Simulation summary

compound; symmetry; system; method; remark; result
GaAs; -; complex formed by antisite arsenic on the gallium sublattice and a magnesium substitutional on gallium; HSE06; -; "binding energy for Fermi level at the valence band maximum (> 0 is attractive) 0.56 eV; binding energy for Fermi level in the middle of the gap (> 0 is attractive) 0.38 eV; binding energy for Fermi level at the conduction band minimum (> 0 is attractive) 0.07 eV; binding energy for neutral pair from neutral constituents (> 0 is attractive) 1.17 eV"
wurtzite GaN; P63mc; C on Ga's site next to Ca on Ga's site; HSE06; -; "binding energy for (C_Ga–Ca_Ga)^+ formed from C_Ga^+ + Ca_Ga^0 (> 0 is attractive) 1.86 eV; binding energy for (C_Ga–Ca_Ga)^0 formed from C_Ga^+ + Ca_Ga^- (> 0 is attractive) 1.53 eV"
zinc-blende AlAs; F-43m; Be on Al's site next to a vacancy of As; HSE06; -; "binding energy for Fermi level at the valence band maximum (> 0 is attractive) 1.56 eV; binding energy for Fermi level in the middle of the gap (> 0 is attractive) 0.90 eV; binding energy for neutral pair from neutral constituents (> 0 is attractive) 2.27 eV"
wurtzite ZnO; P63mc; Li on Zn's site next to N on O's site; PBE0; "the host may rearrange around Li_Zn–N_O(+2); Li_Zn probably holds its hole too weakly here; the host may rearrange around N_O(+3)"; binding energy for (Li_Zn–N_O)^2+ formed from Li_Zn^- + N_O^3+ (> 0 is attractive) 2.26 eV
α-quartz SiO2; -; complex formed by a carbon substitutional on oxygen and a fluorine substitutional on oxygen; r²SCAN; C_O–F_O(-1) has rearranged away from the named sites; binding energy for (C_O–F_O)^- formed from C_O^0 + F_O^- (> 0 is attractive) 4.91 eV
beta-Ga2O3; C2/m; Li on Ga's site next to Zn on Ga's site; r²SCAN; the host may rearrange around Li_Ga–Zn_Ga(+1); binding energy for (Li_Ga–Zn_Ga)^+ formed from Li_Ga^+ + Zn_Ga^0 (> 0 is attractive) 0.55 eV
hafnon (HfSiO4); -; complex formed by a lanthanum substitutional on hafnium and an yttrium substitutional on hafnium; HSE06; a lower state of La_Hf–Y_Hf(+1) may be missing; binding energy for Fermi level at the valence band maximum (> 0 is attractive) 0.12 eV
monoclinic HfO2; P21/c; W on Hf's site next to a vacancy of Hf; PBE0; "W_Hf–v_Hf(-4) may not be converged; W_Hf–v_Hf can rearrange into a lower defect; v_Hf(-4) may not be converged"; binding energy for (W_Hf–Va_Hf)^4- formed from W_Hf^0 + Va_Hf^4- (> 0 is attractive) 0.19 eV